| Compound | Symmetry | System | Method | Result |
|---|---|---|---|---|
| Sr2Hf2ZrO8 | C2/m, no. 12 | on the lattice of Ba2Hf2ZrO8 | GW (G₀W₀@r²SCAN) | calculated band gap 6.0 eV |
| Pb2S3 | P2_1/c, no. 14 | at 0.5 GPa | r2SCAN meta-GGA | distance from S to its farthest first-shell neighbor 3.326 angstrom; volumetric change -1.154 % |